DFT results

MACE-MPA-0 (machine-learned potential) run on orthorhombic ordered ZrHf0.5Ti1.5O in No. 44 finished: polycrystalline shear wave velocity = 2.862 km s⁻¹, elastic-constant Debye temperature TD = 381.6 K
LDA run on rhombohedral MoTiCN in No. 160, P = 7.5 GPa finished: atomic volume = 9 Å³/atom
EAM (force field) run on L12 Pt3Ag in Pm-3m, +2.4% biaxial strain in the (001) plane (remark: without LO-TO splitting) finished: maximum zone-center phonon frequency (no LO-TO splitting) = 184 cm^-1
PBEsol run on NbTi3N4 in Pmmm finished: DOS near EF (about ±0.2 eV) = 0.397 states/eV per atom, Voigt–Reuss–Hill shear modulus = 199.0 GPa, polycrystalline Young's modulus (Hill) = 491.5 GPa, ν (Hill average) = 0.235, speed of sound (longitudinal, polycrystalline) = 9.540 km s⁻¹, polycrystalline shear wave velocity = 5.614 km s⁻¹
PET-OMat-S+D3(BJ) (machine-learned potential) run on monoclinic K2HgCl4 in No. 12 finished: B0 = 17 GPa
mBEEF run on tetragonal PdNi2Ga in No. 123 finished: atomic volume = 12 Å³/atom
r2SCAN run on monoclinic ordered AgSe0.5S0.5 in No. 8 finished: DOS near EF (about ±0.4 eV) = 0.362 states/eV per atom, max. Γ phonon freq. (computed cell) = 268.2 cm^-1, alloy formation enthalpy from the C2/m parent compounds AgSe and AgS = 0.981 meV per atom
PBEsol run on trigonal In2GaAsSb2 in No. 156, (0001) biaxial strain, ε∥ = +1.5%, ε⊥ = 0 (remark: without LO-TO splitting) finished: maximum zone-center phonon frequency (no LO-TO splitting) = 204 cm^-1